Simulation summary

* In2O3 in the amorphous state, O atom (bonded to 4 In; 3.54 Å from the defect) at two interstitial H from a split H2 (charge 0; as one H on metal and a hydroxyl; the metals nearest to either H are In at 1.7 Å, In at 2.7 Å, In at 2.8 Å, In at 2.9 Å and In at 3.2 Å): LAK on r2SCAN geometries (remark: such values missed their lab check; a learned potential made the glass; includes a lasting rearrangement of the glass) ¹⁷O quadrupolar coupling constant C_Q 2.26 MHz
* Si2H6 adsorbed on bare Pd(111), coverage 0.95 per nm², reacted: split into 2 × SiH (on Pd) and 4 × H (on Pd), 4 Si-H and 1 Si-Si bonds opened: vdW-DF2 (remark: the same calculation in r2SCAN+rVV10 missed its lab check) adsorption energy with surface reaction, referenced to the gas-phase molecule (exothermic negative) -2.91 eV
* aqueous [AsO(C6H4O2)(OH)]²⁻, trigonal pyramidal, singlet, ligand bound by 1 phenolic O; ligand, in any protonation state: catecholate: B3LYP-D4/C-PCM with no outer waters highest vibrational wavenumber in the harmonic approximation 3186 1/cm
* V_N + O near the Al2O3/GaN(0001) interface, 4.1 Å into the GaN from interface 1, the Ga face, (0001), of GaN against Al2O3: HSE06 (remark: one site in one model; not checked against measurements) binding energy of O relative to a free O atom (positive if bound), charge state +1 before and after binding 7.89 eV, O binding energy Eb (free-atom reference, EF at the GaN VBM, positive = bound) 6.92 eV, binding energy relative to an isolated O atom with the Fermi level at midgap of GaN (positive = bound) 7.89 eV, energy released on binding a free O atom with the Fermi level at the bottom of the GaN conduction band 7.45 eV
* alpha-PdCl2(110), reaction Pd(CF3COO)2* → Pd vacancy + Pd(CF3COO)2(g) at a top Pd atom (originally bonded to 4 Cl), 1.55 nm² cell: RPBE//r2SCAN+rVV10 (remark: not checked against measurements) desorption energy (E_des) of the etch product 1.15 eV
* HNMe2 adsorbed on Ge(100)-(2×1), with one SH and one H on each dimer, and every SH on the same side of the row, coverage 0.78 per nm², intact: r2SCAN+rVV10 (remark: at best metastable, as a reacted form is lower in r2SCAN+rVV10) Q_Bader(adsorbate), net 0.00 e, adsorption-induced vacuum level shift -0.19 eV
* amorphous In-Ga-Zn-O (In:Ga:Zn = 1:1:2), O atom (bonded to 2 In, 1 Ga and 1 Zn; 2.63 Å from the defect) at an O vacancy holding two H (charge +2; as one H on metal and a hydroxyl; the missing O was bonded to 1 In, 1 Ga and 2 Zn; nearest metals Zn at 2.0 Å, Zn at 2.0 Å, In at 2.2 Å, Ga at 2.4 Å and Zn at 3.4 Å): r2SCAN (remark: such values missed their lab check; a learned potential made the glass) ¹⁷O quadrupolar coupling constant C_Q 2.02 MHz, EFG asymmetry parameter η 0.74
* additional potassium atom in the amorphous Ni50Ta50 matrix, relaxed from the largest voids, mean over sites: r2SCAN (remark: this method missed its lab check; a learned potential made the glass; single hops understate the barrier to diffusion) smallest single-jump activation barrier 1.32 eV
* association complex formed by YCl3 and SiH2I2 in the gas phase before they exchange ligands to yield YCl2I and SiH2ClI, singlet: PBE0-D3(BJ)//ωB97X-D3(BJ) (remark: not checked against measurements) ΔH(298 K) relative to separated reactants -68.1 kJ/mol
* B* on Ru(10-11), 1.5 B atoms/nm², most stable site: rev-vdW-DF2 B vibrational frequency (lowest of three modes, frozen lattice) 389 1/cm, intermediate frequency among the three frozen-host vibrational modes of the boron atom 564 1/cm, ν_max(B) (highest of 3 modes, fixed host) 568 1/cm
* LiNbO3-type lithium tantalate, iron atom occupying a tantalum lattice site: r2SCAN with HSE06 band edges (remark: such peaks were too low in GaN; this method missed its lab check on levels) PL peak position for radiative electron capture by the 0 charge state 2.11 eV
* a single Ir adatom on Zn(0001): PBEsol (remark: the same calculation in r2SCAN+rVV10 missed its lab check on metal adatoms; the adatom is metastable, as it's lower once it enters or rearranges the surface; the adatom is partly embedded, or the surface buckles under it) adsorption energy referenced to the isolated gas-phase atom (negative if bound) -5.976 eV
* polar orthorhombic (Pca21) HfO2 with Ca on 6.25% of the cation sites and compensating vacancies on 3.12% of the O sites, (111) film at +2% biaxial strain, one quasi-random Hf30Ca2O62 cell, uniform polarization reversal with the polar and spacer layers swapping roles: r2SCAN+rVV10 (remark: this method missed its lab check; real films switch at far lower fields) intrinsic coercive field from the maximum slope of the switching path, forward 7.9 MV/cm, intrinsic coercive field from the maximum slope of the switching path, backward 5.5 MV/cm
* MgSiO3 in the amorphous state, one He atom, at one cell's lowest site, centred 2.52 Å from the nearest atom of the undisturbed glass, closest contact He to Mg 2.49 Å: rev-vdW-DF2 on r2SCAN+rVV10 geometries (remark: not checked against measurements; a learned potential made the glass; bonds of the glass change) E_sol (vs. free gas, < 0 if bound) 0.04 eV
* clean (110) facet of RuAl, ordered monolayer of the sulfonic acid C10H5F17O3S (R-SO3H → RSO3* + ½ H2, R = 1H,1H,2H,2H-perfluorodecyl): BEEF-vdW on rev-vdW-DF2 geometries (remark: this kind of calculation missed its lab check; r2SCAN+rVV10's magnetism here may be an artefact) most stable coverage by energy per molecule (among 2.28, 2.66 and 3.19) 3.19 molecules/nm²
* the gas-phase ligand exchange WO2Cl2 + GeH4 → WH(O)2Cl + GeH3Cl: CCSD(T)//ωB97X-D3(BJ) (remark: not checked against measurements) 298 K reaction enthalpy 63.7 kJ/mol